Within r2SCAN, the Ta-decorated Σ19 (116)/[1-10] STGB in BCC Mo (number of solute atoms per unit GB area = 1.63 nm⁻²) (remark: this method missed its lab check) is found to have an impurity segregation energy at its preferred segregation site, relative to its preferred site in bulk molybdenum (negative if bound) of -0.21 eV.